Calculations on a neutral sulfur vacancy in TaCu3S3Te (No. 160) (32-atom cell) with HSEsol yield a calculated largest gap near EF of 1.944 eV and a calculated energy separation between the highest filled and lowest empty states of 1.944 eV.
Calculations on a neutral Sb vacancy (next to 8 Cs and 3 Rb) in Cs4RbKSb2 (P-6m2) (32-atom cell) with r2SCAN meta-GGA yield an average outward displacement of the defect's nearest neighbors of 0.185 Å and a largest displacement of a host atom of 0.381 Å.
Calculations on a neutral lanthanum vacancy in Cu4La2CaSi4 (No. 71) (33-atom cell, from the pure elements) with r2SCAN+SOC (remark: doubtful: it includes the strain energy of another functional's geometry) yield a defect formation energy of 4.7 eV.
Calculations on BiLaO2Te (No. 42) with MACE-MPA-0 (machine-learned potential) yield a Hill shear modulus of 22.63 GPa, a polycrystalline Young's modulus (Hill) of 61.70 GPa, a C11 of 143.5 GPa, a C12 of 54.25 GPa, a C13 of 47.10 GPa and a C33 of 102.8 GPa.
Calculations on a neutral strontium vacancy in AlZn4Sr2Ge3 (No. 115) (30-atom cell) with r2SCAN meta-GGA yield a DOS within ~0.4 eV of EF of 0.245 states/eV per atom.
Calculations on C substituting for O in α-cristobalite SiO2 (P41212) (6.25% C) with r2SCAN meta-GGA yield a cell spin magnetic moment of 2 μ_B and a maximum spin magnetic moment on a single atom of 1.048 μ_B.
With HSE06 hybrid DFT, we obtain for the (010) surface plane of Y3CeS6 (No. 11) (3.9 Å film) a calculated band-gap energy of 3.0 eV.
Calculations on the (001) surface plane of Pt2Ta (No. 71) (12.7 Å film) with HSE06 hybrid DFT yield a work function of 5.3 eV.
Calculations on the (10-10) surface plane of Pb2Ti6O (No. 164) (15.4 Å film) with HSE06 hybrid DFT yield a calculated band-gap energy of 0.0 eV.
Calculations on the (11-20) surface plane of GaZnRu2Sc4 (No. 166) (6.9 Å film) with DFT (PBEsol) yield a work function of 3.9 eV.
With r2SCAN meta-GGA, we obtain for Cr substituting for V in A15 V3Ge (Pm-3n) (1 in 24) a lattice parameter along the a axis of 4.727 Å, a ⟨d⟩ from the doped site to its 14 NNs of 2.734 Å and a ΔV/V (per-atom volumes) of -0.555 %.
Calculations on a neutral O vacancy (site 3 of 4) in Sn6GeO8 (P63mc) (30-atom cell) with HSE06 hybrid DFT yield an average outward displacement of the defect's nearest neighbors of -0.177 Å and a largest displacement of a host atom of 0.181 Å.
Calculations on CaOBr (C2/m) with MACE-MPA-0+D3(BJ) (machine-learned potential) (remark: without LO-TO splitting) yield a highest phonon wavenumber at q = 0 (without LO–TO splitting) of 968 cm⁻¹.
With PET-MAD-S 1.6 (machine-learned potential), we obtain for CdPb3S4 (No. 221) a volume of 25 Å³ per atom.
With optB88-vdW, we obtain for RhMnHf2 (No. 123) (remark: doubtful) a ⟨vF⟩ of 3.256 10⁵ m/s.
With DFT (PBEsol), we obtain for neutral antisite germanium on the manganese sublattice (next to 3 Al, 2 Ge and 7 Mn) in AlMn4Ge (No. 26) (24-atom cell, from the pure elements) a defect formation energy of 0.4 eV.
With r2SCAN0, we obtain for a zinc-for-magnesium substitution in HfMgN2 (No. 141) (1 in 8) a calculated largest gap near EF of 2.928 eV and a calculated energy separation between the highest filled and lowest empty states of 2.928 eV.
Calculations on neutral antisite calcium on the platinum sublattice (4-fold site) in Ga4CuPt3Ca2 (No. 115) (30-atom cell, from the pure elements) with PET-OMat-S (machine-learned potential) yield a defect formation energy of 2.4 eV.
With DFT (PBEsol), we obtain for Al substituting for Tl in Na2TlFeO4 (P2/m) (1 in 4) a cell spin magnetic moment of 0.000 μ_B and a maximum spin magnetic moment on a single atom of 3.776 μ_B.
Calculations on the (110) surface plane of Mn2TaHf (No. 123) (8.7 Å film) with DFT-LDA yield a work function of 4.3 eV.
With PBEsol+DMFT, we obtain for a sodium-for-tin substitution in A15 niobium-tin (No. 223) (25% Na) a max. long-lived d moment (PM state) of 0.170 μ_B and a maximum equal-time d-shell moment of 1.759 μ_B.
Calculations on Ga4Al2Co5 (No. 44) with r2SCAN meta-GGA yield a DOS within ~0.4 eV of EF of 0.440 states/eV per atom and a ΔE_mix vs. Immm Co5Ga6 and Immm Co5Al6 of -8.683 meV/atom.
Calculations on a gallium-for-titanium substitution (3-fold site) in Ti8C5 (No. 166) (1 in 16) with DFT (PBEsol) yield a DOS within ~0.4 eV of EF of 0.476 states/eV per atom.
With optPBE-vdW, we obtain for the (100) surface plane of Sn3RuLa (No. 107) (9.5 Å film) a work function of 4.3 eV.